DFT results

Within GGA-PBEsol, CoAsS (No. 31) ([010]–[001] shear strain: +1.2%) is found to have a lowest zone-center optical phonon frequency (negative if imaginary) of 156.2 cm⁻¹.